Calculated properties

* FeB-type hafnium monosilicide: SCAN average DOS within approximately ±0.4 eV of the Fermi level 0.255 states/eV per atom
* W3MoSe4Te4 (space group Pm, monoclinic), As replacing Te (site 3 of 4), 1 in every 8 substituted: r²SCAN+rVV10 substitution energy 0.6 eV
* CuYOS (space group R3m, rhombohedral), (11-20) slab, thickness t = 5.7 Å: HSEsol calculated minimum vertical band gap 2.705 eV
* chalcopyrite copper indium sulfide (space group I-42d, tetragonal), (110) slab, thickness t = 7.9 Å: WC surface energy γ 0.5 J/m^2